Simulation summary

r2SCAN meta-GGA predicts that TiGeO4 (space group P-42_1m, tetragonal) (-1.5% biaxial strain in the (001) plane) has a computed smallest valence-to-conduction band gap at the same k-point of 1.957 eV.